Calculated properties

HSE06 predicts that O vacancy with added N near the amorphous SiO$_2$/amorphous InGaZnO$_4$ interface (0.3 Å into the a-SiO$_2$ from interface 1) (remark: one site in one model; a nearby site is lower; a lower state of another sort isn't counted; includes a wider rearrangement of the stack; not checked against measurements) has a binding energy (positive if bound) relative to a free N atom (charge +2 before and after) of 2.95 eV, a binding energy (positive if bound) relative to a free N atom (Fermi level at mid-gap of amorphous InGaZnO4) of 3.66 eV and a binding energy (positive if bound) relative to a free N atom (Fermi level at the CBM of amorphous InGaZnO4) of 5.30 eV.

HISS predicts that O vacancy with added N near the amorphous Al$_2$O$_3$/amorphous InGa$_3$Zn$_2$O$_8$ interface (1.1 Å into the a-InGa$_3$Zn$_2$O$_8$ from interface 1) (remark: one site in one model; a lower structure may be missing; not checked against measurements) has a binding energy (positive if bound) relative to a free N atom (Fermi level at the CBM of amorphous InGa3Zn2O8) of 5.41 eV.